In4SbAs3 (I-42m) by r2SCAN+SOC (remark: doubtful: it includes the strain energy of another functional's geometry) -> ΔH_mix relative to InSb (I-4m2) and InAs (I-4m2) 8.015 meV atom⁻¹